DFT results

Compound & Symmetry & Case & Method & Result \\
\hline
AuAlS2 & P63/mmc & - & r²SCAN & energy of formation -0.88 eV per atom \\
monoclinic AuK3RbICl2 & Pm & - & PBEsol & static permittivity 6.1 \\
indium gallium fluoride (In$_{2}$GaF$_{5}$) & I4mm, No. 107 & ε_[110] = -1%, uniaxial & rVV10 & calculated band gap 2.60 eV \\
intermetallic CsK$_{2}$Bi & Fm-3m, No. 225 & in the unit cell of CsK$_{2}$Sb & DD-RSH-CAM & calculated smallest direct gap 1.126 eV \\